DFT results

half-Heusler HfCoBi (F-43m), (110) surface by r2SCAN meta-GGA (remark: on (110), N next to Co and Hf, H to Co) → activation barrier E_a for NH3(ads) dissociation calculated with the r2SCAN functional 0.31 eV, r²SCAN transition state energy for dissociative chemisorption of NH3 -0.959 eV
Sc6In2O(100) slab (Fm-3m) by r2SCAN meta-GGA (remark: on the Sc4O side of (100), next to Sc) → activation barrier E_a for NH3(ads) dissociation calculated with the r2SCAN functional 0.72 eV, r2SCAN final-state (FS) energy of NH3 split into neighbouring adsorbates -2.78 eV, r²SCAN transition state energy for dissociative chemisorption of NH3 -0.194 eV
Dy5SiS5(10-1) slab (Cm) by r2SCAN meta-GGA (remark: on the second side of (10−1), N next to Dy, H to Dy and Si) → activation barrier E_a for NH3(ads) dissociation calculated with the r2SCAN functional 0.94 eV, r²SCAN transition state energy for dissociative chemisorption of NH3 -0.126 eV, r2SCAN final-state (FS) energy of NH3 split into neighbouring adsorbates -0.75 eV
Fe13Ga3(100) slab (Amm2) by r2SCAN meta-GGA (remark: on the second side of (100), next to Fe) → activation barrier E_a for NH3(ads) dissociation calculated with the r2SCAN functional 1.01 eV, energy barrier for dissociating gaseous NH3 on the surface (r²SCAN) 0.40 eV, r2SCAN final-state (FS) energy of NH3 split into neighbouring adsorbates -0.99 eV, r²SCAN transition state energy for dissociative chemisorption of NH3 0.399 eV
Ba4O3 (Pm-3m), (100) surface by r2SCAN meta-GGA (remark: on the BaO side of (100), N next to Ba, H to Ba and O) → activation barrier E_a for NH3(ads) dissociation calculated with the r2SCAN functional 0.21 eV, r²SCAN transition state energy for dissociative chemisorption of NH3 -0.31 eV
PrNi2Ga3(100) slab (Cmcm) by r2SCAN meta-GGA (remark: on the PrGa side of (100), N next to Pr, H to Ga and Pr) → activation barrier E_a for NH3(ads) dissociation calculated with the r2SCAN functional 0.75 eV, r2SCAN final-state (FS) energy of NH3 split into neighbouring adsorbates -1.41 eV, r²SCAN transition state energy for dissociative chemisorption of NH3 -0.103 eV
Sc6As2S(10-10) slab (P-62m) by r2SCAN meta-GGA (remark: on (10−10), next to Sc) → activation barrier E_a for NH3(ads) dissociation calculated with the r2SCAN functional 0.62 eV, r²SCAN transition state energy for dissociative chemisorption of NH3 -0.371 eV, r2SCAN final-state (FS) energy of NH3 split into neighbouring adsorbates -2.72 eV
hexagonal ZrO (P-62m), (10-11) surface by r2SCAN meta-GGA (remark: on (10−11), next to Zr) → activation barrier E_a for NH3(ads) dissociation calculated with the r2SCAN functional 0.65 eV, r2SCAN final-state (FS) energy of NH3 split into neighbouring adsorbates -2.72 eV, r²SCAN transition state energy for dissociative chemisorption of NH3 -0.602 eV